| compound | symmetry | case | method | remark | result |
|---|---|---|---|---|---|
| 4H-silicon carbide | P6$_3$mc, No. 186 | B$_{\mathrm{C}}$ defect, at a cubic (k) C lattice site, total spin moment 2 μB in the +1 charge state and 1 μB in the 0 charge state | DD-r2SCAN + one-dimensional multiphonon theory with HSE06 coupling | such values missed their lab check badly, and real capture can be far faster | direct non-radiative multiphonon capture cross-section for holes at 300 K, defect initially in charge state 0 1.9e-14 cm² |
| InGaZnO4 | P2/m | Sn on Ga's site next to interstitial H, with its cations ordered, net spin 1 μB at charge +1 and 0 μB at charge 0, in a metastable form at charge 0 | HSE06 + one-dimensional multiphonon theory | one charge is never the lowest (negative U); the pair isn't bound at some charges; one vibration describes it poorly; such values missed their lab check badly, and real capture can be far faster | direct non-radiative multiphonon capture cross-section for holes at 300 K, defect initially in charge state 0 9.2e-21 cm²; direct non-radiative multiphonon capture cross-section for holes at 150 K, defect initially in charge state 0 1.7e-21 cm²; direct non-radiative multiphonon capture cross-section for holes at 450 K, defect initially in charge state 0 4.5e-20 cm²; C$_p$ (300 K, direct multiphonon capture, defect charge q = 0 before capture) 7.5e-14 cm³/s; apparent activation energy E$_σ$ for hole capture at charge 0, from the cross-section near 300 K 0.09 eV |
| monoclinic hafnium oxide | P2$_1$/c, No. 14 | Hg$_{\mathrm{Hf}}$ defect, spin-polarized, total moment 1 μB at charge state -3 and 0 μB at charge state -4, not the lowest-energy structure but a metastable one at charge state -4 | DD-r2SCAN + one-dimensional multiphonon theory with HSE06 coupling | one charge is never the lowest (negative U); one vibration describes it poorly; the repulsion is overstated; such values missed their lab check badly, and real capture can be far faster | direct NMP electron capture cross section, 300 K, charge state -3 1e-21 cm² |
| β-silicon nitride | - | (C$_{\mathrm{Si}}$ + H$_{\mathrm{i}}$) complex, spin-polarized, total moment 0 μB at charge state -1 and 1 μB at charge state -2 | r2SCAN + one-dimensional multiphonon theory with HSE06 coupling | it has rearranged away from the named sites; one charge is never the lowest (negative U); one vibration describes it poorly; from an extrapolated curve; such values missed their lab check badly, and real capture can be far faster | direct NMP electron capture cross section, 300 K, charge state -1 1.3e-22 cm² |
| diamond cubic silicon | - | (Ge$_{\mathrm{Si}}$ + H$_{\mathrm{i}}$) complex, spin-polarized, total moment 1 μB at charge state 0 and 0 μB at charge state -1, not the lowest-energy structure but a metastable one at charge state 0 | HSE06 + one-dimensional multiphonon theory | one charge is never the lowest (negative U); other routes probably dominate; such values missed their lab check badly, and real capture can be far faster | direct NMP electron capture cross section, 300 K, charge state 0 3.8e-22 cm²; direct NMP electron capture cross section, 450 K, charge state 0 2.1e-20 cm²; direct multiphonon rate coefficient for electron capture at T = 300 K into the defect with initial charge q = 0 7.9e-15 cm³/s; E$_σ$ for electron capture near 300 K, initial charge state q = 0 0.26 eV |
| wurtzite GaN | P63mc | Ca on Ga's site, net spin 1 μB at charge 0 and 0 μB at charge -1 | r2SCAN + one-dimensional multiphonon theory with HSE06 coupling | from an extrapolated curve; near or past the s-wave limit, so it only shows fast capture; such values missed their lab check badly, and real capture can be far faster | direct non-radiative multiphonon capture cross-section for holes at 300 K, defect initially in charge state -1 1.3e-13 cm² |
| cubic diamond (carbon) | - | Cu$_{\mathrm{C}}$ defect, spin-polarized, total moment 2 μB at charge state -1 and 1 μB at charge state -2 | r2SCAN + one-dimensional multiphonon theory with HSE06 coupling | the carrier changes its orbital on the way; from an extrapolated curve; other routes probably dominate; such values missed their lab check badly, and real capture can be far faster | direct NMP electron capture cross section, 300 K, charge state -1 7.7e-24 cm² |
| zinc-blende SiGe | - | Mn$_{\mathrm{Si}}$ defect, atomically ordered alloy, net magnetization 4 μB/cell (q = -1), 5 μB/cell (q = -2) | HISS + one-dimensional multiphonon theory with HSE06 coupling | other routes probably dominate; such values missed their lab check badly, and real capture can be far faster | direct NMP electron capture cross section, 300 K, charge state -1 4.2e-22 cm² |